r2SCAN+rVV10 shifted to the HSE06 gap run on rhombohedral Cs2KAu3As2 [R-3m, rhombohedral] finished: calculated E_onset − E_g = 0.45 eV, direct absorption onset at α = 10 μm⁻¹ = 2.33 eV, optical absorption coefficient for vertical transitions at a wavelength of 589 nm = 0.38 per μm, ideal solar cell efficiency for a 0.5 μm thick absorber with direct absorption only = 15.5 %
DFT-r2SCAN run on orthorhombic Sr2MgPt [Cmcm, orthorhombic] finished: plasma energy = 3.05 eV, rms electron group velocity at E_F = 4.03 ×10⁵ m/s, resistivity–mean free path product (ρλ) = 24.1 ×10⁻¹⁶ Ω m², ħω_p,min = 2.96 eV, largest intraband plasma frequency = 3.17 eV, product of bulk resistivity and mean free path (ρ_0λ) along the optimal axis = 22.8 ×10⁻¹⁶ Ω m²
DFT-r2SCAN run on orthorhombic CaIrIn4 [Cmcm, orthorhombic] finished: V_zz at the Ca nucleus = 2.62 ×10²¹ V/m², quadrupole asymmetry parameter for calcium = 0.01, magnitude of C_Q(Ca) = 2.59 MHz, highest NQR transition frequency for Ca = 0.554 MHz
r2SCAN shifted to the HSE06 gap run on Fr4NpF10 [I4/m] finished: calculated E_onset − E_g = 0.00 eV, direct absorption onset at α = 10 μm⁻¹ = 1.77 eV, optical absorption coefficient for vertical transitions at a wavelength of 589 nm = 0.039 per μm, ideal solar cell efficiency for a 0.5 μm thick absorber with direct absorption only = 13.7 %
DFT-r2SCAN run on tetragonal HfVSb [I4/mmm, tetragonal] finished: N(E_F) including spin-orbit coupling = 0.48 per eV per atom
DFT-r2SCAN run on monoclinic Pd3Sn4 [C2/m, monoclinic] finished: G-modulus = 36.1 GPa, Young's modulus (Y) = 97.0 GPa, lateral contraction ratio ν = 0.34, crystal density = 9.15 g/cm³, bulk modulus = 104 GPa, universal elastic anisotropy index = 0.35
DFT-r2SCAN run on tetragonal Ca2Pd3ZnSn4 [P-4m2, tetragonal] finished: crystal density = 6.99 g/cm³
DFT-r2SCAN run on cubic Ti2CoCu [Fm-3m, cubic] finished: wavelength of the reflectance dip = 570 nm, reflectivity at the bottom of the spectral dip = 43 %
r2SCAN+rVV10 run on monoclinic Cs3LaCe2Te6 [C2/m, monoclinic] finished: magnitude of m_s(Ce) with SOC = 1.04 Bohr magnetons
r2SCAN+rVV10 run on monoclinic Tl3Sc2InTe6 [C2/m, monoclinic] finished: maximum ρλ over the transport axes = 146 ×10⁻¹⁶ Ω m²
r2SCAN+rVV10 run on monoclinic C16H20S2Si2 [P2_1/c, monoclinic] finished: formation enthalpy = -0.01 eV per atom
DFT-r2SCAN run on orthorhombic Mo4N3 [Imm2, orthorhombic] (remark: metallic, and in good metals electrons carry most of the heat) finished: electronic thermal conductivity from the Wiedemann–Franz law at room temperature = 15 W/m-K, B/G = 1.92, longitudinal wave speed c_L = 8.04 km s⁻¹, v_t = 4.46 km s⁻¹, average speed of sound = 4.96 km s⁻¹, Debye temperature θ_D = 668 K, minimum lattice thermal conductivity κ_min = 1.9 W/m-K
r2SCAN+U run on triclinic CaVO3 [P-1, triclinic] finished: single-crystal elastic constant C11 = 237 GPa, single-crystal elastic constant C12 = 127 GPa, single-crystal elastic constant C13 = 85.5 GPa, single-crystal elastic constant C22 = 224 GPa, single-crystal elastic constant C23 = 77.2 GPa, single-crystal elastic constant C33 = 206 GPa
r2SCAN+rVV10 run on orthorhombic C5H5NO2 [P2_12_12_1, orthorhombic] finished: energy offset between the first and second valence bands = 0.00 eV
r2SCAN+rVV10 shifted to the HSE06 gap run on IrBr3 [C2/m] finished: principal refractive index at 589 nm (axis nearly normal to the ab plane) = 2.37, refractive index at 589 nm in a direction 3° from the a axis = 2.59, RI at 589 nm (along b) = 2.60
DFT-r2SCAN run on cubic MgIrAgIn [F-43m, cubic] finished: calculated bandgap energy = 0.00 eV
r2SCAN+rVV10 run on rhombohedral Sr4N2AtBr [R-3m, rhombohedral] finished: V_zz at the N nucleus = 1.04 ×10²¹ V/m², quadrupole asymmetry parameter for nitrogen = 0.00, magnitude of C_Q(N) = 0.512 MHz, highest NQR transition frequency for N = 0.384 MHz, V_zz at the At nucleus = 49.6 ×10²¹ V/m², quadrupole asymmetry parameter for astatine = 0.00
DFT-r2SCAN run on Pb4VO5(BO3) [P21/c] finished: conduction-band density-of-states effective mass = 7.7 mₑ, effective density of states in the conduction band at room temperature = 5.3e+20 per cm³, spacing of the two lowest CBs = 0.00 eV, m_h = 3.7 mₑ, m_dh* = 4.9 mₑ, effective density of states in the valence band at room temperature = 2.7e+20 per cm³
DFT-r2SCAN run on CrRhIr2 [Amm2] finished: local magnetic moment on Rh = -0.20 Bohr magnetons
DFT-r2SCAN run on hexagonal HoPdTl [P-62m, hexagonal] finished: Tl 6p orbital occupancy per atom = 2.2, E_F-referenced center of mass of the occupied Tl 6p partial DOS = -2.33 eV
DFT-r2SCAN run on orthorhombic RhPt3Sn [Cmcm, orthorhombic] finished: Rh 4d orbital occupancy per atom = 8.4, E_F-referenced center of mass of the occupied Rh 4d partial DOS = -2.45 eV, Pt 5d orbital occupancy per atom = 9.0, E_F-referenced center of mass of the occupied Pt 5d partial DOS = -3.51 eV, Sn 5s orbital occupancy per atom = 1.3, E_F-referenced center of mass of the occupied Sn 5s partial DOS = -8.90 eV
DFT-r2SCAN run on orthorhombic Hf6In5Sb [Cmmm, orthorhombic] finished: nearest-neighbour spacing d(In–In) = 3.00 Å, NN Hf–In separation = 3.07 Å, NN Hf–Sb separation = 3.07 Å
DFT-r2SCAN run on tetragonal PdAgAuAl [P4mm, tetragonal] finished: V_zz at the Pd nucleus = 2.31 ×10²¹ V/m², quadrupole asymmetry parameter for palladium = 0.00, magnitude of C_Q(Pd) = 36.9 MHz, highest NQR transition frequency for Pd = 11.1 MHz, V_zz at the Ag nucleus = -1.83 ×10²¹ V/m², quadrupole asymmetry parameter for silver = 0.00
r2SCAN+rVV10 run on triclinic C18H14N8 [P-1, triclinic] finished: C 2p orbital occupancy per atom = 2.8, DOS-weighted average of E − E_VBM over occupied C 2p states = -4.82 eV, H 1s orbital occupancy per atom = 0.7, DOS-weighted average of E − E_VBM over occupied H 1s states = -6.37 eV, N 2p orbital occupancy per atom = 3.2, DOS-weighted average of E − E_VBM over occupied N 2p states = -4.60 eV